amorphous InGaZnO4 of low density (5.24 g/cm³), Zn atom (bonded to 5 O; 3.78 Å from the defect) at interstitial H (charge -1; as a hydroxyl; nearest metals Ga at 2.5 Å, In at 2.6 Å, In at 2.8 Å, In at 2.8 Å and In at 3.1 Å)
functional: HSE06 on r2SCAN geometries
remark: such values missed their lab check; a learned potential made the glass; metals trap two of the electrons, and in HSE06 such forms are almost never as stable as charge +1
⁶⁷Zn NMR quadrupolar coupling parameter C_Q: 18.8 MHz